Simulation summary

Q: What does PET-MAD-S 1.6+D3(BJ) (machine-learned potential) give for Na3AsSe4 (P-421c)?
A: The volume is 24.0 Å³/atom.

Task: estimate the DFT (PBEsol) result for AlIn3N4 (P-43m).
Answer: volume 14.1 Å³/atom

Task: estimate the SevenNet-l3i5 (machine-learned potential) result for AlAsGa₂Sb₂ (P3m1).
Answer: volume 27.8 Å³/atom

Task: estimate the Stillinger-Weber (force field) result for ordered Cd₀.₇₅Hg₀.₂₅Se (Pc).
Answer: volume 27.8 Å³/atom